First-principles data

When ordered Sn0.2Si0.8C (R3m, no. 160) is calculated with SevenNet-l3i5+D3(BJ) (machine-learned potential), the G_VRH is 113.1 GPa, the aggregate Young's modulus Y (VRH) is 289.2 GPa, the elastic stiffness constant C11 is 388.6 GPa, the elastic stiffness constant C12 is 168.6 GPa, the elastic stiffness constant C13 is 102.6 GPa and the elastic stiffness constant C33 is 432.9 GPa.